Calculated properties

| compound | system | theory | remark | nuclear quadrupole interaction constant C_Q(¹¹⁵In) [MHz] | quadrupolar asymmetry parameter ηQ |
|---|---|---|---|---|---|
| InGaZnO4 in a low-density amorphous state at 4.75 g/cm³ | In atom (bonded to 5 O; 2.52 Å from the defect) at an O vacancy holding two H (charge 0; as two H on metals; the missing O was bonded to 1 In and 3 Zn; nearest metals Zn at 1.9 Å, In at 2.0 Å, Zn at 2.1 Å, Zn at 2.9 Å and Zn at 3.1 Å) | r2SCAN meta-GGA | such values missed their lab check, which had only other elements; a learned potential made the glass | -95 | 0.71 |